Formula & Symmetry & Theory & Real part of the refractive index at 589 nm with the electric field perpendicular to c & c-axis refractive index at 589 nm \\
\hline
tetragonal RbTcF$_8$ & P4/nmm & r2SCAN shifted to the HSE06 gap & 1.88 & 1.84 \\